Simulation summary

r²SCAN run on Ni2CoPdTe6 [R3] finished: maximum local spin magnetic moment μ_spin within a sphere = 0.68 μ_B